First-principles data

| Formula | System | Theory | Result |
|---|---|---|---|
| Ti-doped tetragonal Hf$_{0.75}$Zr$_{0.25}$O$_2$ (P42/nmc) with 3.12% of the cation sites substituted | stress-free, Hf$_{23}$Zr$_8$TiO$_{64}$ SQS supercell, one configuration | r2SCAN+rVV10 | average Bader charge of Ti 2.32 e; average Bader charge of Hf 2.74 e; average Bader charge of Zr 2.70 e; average Bader charge of O -1.36 e |
| Ti-substituted Hf$_{0.25}$Zr$_{0.75}$O$_2$ (monoclinic, P21/c) with a Ti cation fraction of 3.12% | stress-free, Zr$_{24}$Hf$_7$TiO$_{64}$ SQS supercell, one configuration | r2SCAN+rVV10 | average Bader charge of Ti 2.35 e; average Bader charge of Zr 2.68 e; average Bader charge of Hf 2.72 e; average Bader charge of O -1.34 e |